{"compound": "CuV(PO4)2", "space_group": "P21/m", "system": "at 600 K", "method": "r²SCAN", "median free path ℓ of the phonons that carry heat [nm]": 15, "median group velocity v_g of the heat carriers [km/s]": 3.0, "κ-weighted median phonon relaxation time [ps]": 4.4}
{"compound": "Li2CeN2", "space_group": "P-3m1", "system": "at 300 K", "method": "r²SCAN", "median free path ℓ of the phonons that carry heat [nm]": 31, "median group velocity v_g of the heat carriers [km/s]": 3.6, "κ-weighted median phonon relaxation time [ps]": 8.6}
{"compound": "CuTi2O2(PO4)2", "space_group": "P21/c", "system": "temp. 600 K", "method": "r²SCAN", "median free path ℓ of the phonons that carry heat [nm]": 4.9, "median group velocity v_g of the heat carriers [km/s]": 3.1, "κ-weighted median phonon relaxation time [ps]": 1.7}
{"compound": "Li2AlO(BO3)", "space_group": "P21/c", "system": "temp. 300 K", "method": "r²SCAN", "median free path ℓ of the phonons that carry heat [nm]": 52, "median group velocity v_g of the heat carriers [km/s]": 3.9, "κ-weighted median phonon relaxation time [ps]": 12}
{"compound": "Ta5Ge3", "space_group": "I4/mcm", "system": "temp. 300 K", "method": "r²SCAN", "median free path ℓ of the phonons that carry heat [nm]": 65, "median group velocity v_g of the heat carriers [km/s]": 2.7, "κ-weighted median phonon relaxation time [ps]": 26}
{"compound": "Cu2Ti3O8", "space_group": "C2/m", "system": "at 300 K", "method": "r²SCAN", "median free path ℓ of the phonons that carry heat [nm]": 6.8, "median group velocity v_g of the heat carriers [km/s]": 3.1, "κ-weighted median phonon relaxation time [ps]": 2.0}
{"compound": "cubic perovskite RbNiF3", "system": "temp. 300 K", "method": "r²SCAN+U", "median free path ℓ of the phonons that carry heat [nm]": 11, "median group velocity v_g of the heat carriers [km/s]": 2.7, "κ-weighted median phonon relaxation time [ps]": 4.2}
{"compound": "ruarsite (RuAsS)", "space_group": "P21/c", "system": "at 300 K", "method": "r²SCAN", "median free path ℓ of the phonons that carry heat [nm]": 110, "median group velocity v_g of the heat carriers [km/s]": 3.6, "κ-weighted median phonon relaxation time [ps]": 27}